DFT results

When the etch step (*N)3Si(NH2) + HF(g) + HF(g) → (*N)3SiF + HF(g) + NH3(g) (HF replacing NH2, with a second HF as the proton's relay) on a-Si3N4 surface model with 4.3 NH2 sites and 4.3 NH sites per nm² (at the Si atom initially coordinated to four N atoms at 1.72, 1.75, 1.77 and 1.77 Å, breaking the 1.72 Å bond, 1.16 nm² supercell) is calculated with r²SCAN+rVV10 (remark: a proton is already shared or passed in the adsorbed state; one patch of a glass that a learned potential made; one site of one small amorphous model; the surface is metastable, as it has a lower form), the zero-point correction to the co-adsorption energy of both molecules before reaction is 0.19 eV.